Computed values

rhombohedral CrMn4Se8 in R-3m, No. 166, neutral Se interstitial, 26-atom supercell / hybrid DFT (HSE06) / total spin moment m_s of the cell: 37.67 μ_B / largest atomic spin magnetic moment: 4.359 μ_B
V2Fe3Al in P4/mmm / DFT (PBEsol) (remark: without LO-TO splitting) / ω_max(Γ): 389 cm-1
BiSb3S3Te3 in Pm, sheet, 2 layers / revTPSS (remark: doubtful) / ionization energy: 4.91 eV
Cu3Au-type Cu3Pd, Y-on-Pd substitution, substituted fraction x = 1/8 / DFT (PBEsol) / average DOS within approximately ±0.4 eV of the Fermi level: 0.362 states/eV per atom